First-principles data

crystal & space group & theory & remark & enthalpy of mixing ΔH_mix from the F-43m end members BeS and HgS [meV/atom] \\
\hline
BeHgS2 (beryllium mercury sulfide) & P-4m2, tetragonal & DFT-r2SCAN & doubtful: the cell and its end members may not have kept one structure & 85.58 \\